First-principles data

A top Ga atom (originally bonded to 5 F) carrying 3 Me2amd (the surface has 3 F fewer; Me2amd = N,N'-dimethylacetamidinate) on fivefold site on the (01-12) surface of GaF3 (2.01 nm² cell) was studied in r2SCAN+rVV10 (remark: a state may be metastable), where its Bader charge of the Ga atom equals 2.00 e, its total Bader charge of the ligands equals -1.40 e, its outward displacement of the Ga atom equals 1.72 Å, its length of the Ga atom's shortest bond to the surface equals 1.97 Å and its number of the Ga atom's remaining bonds to the surface equals 3.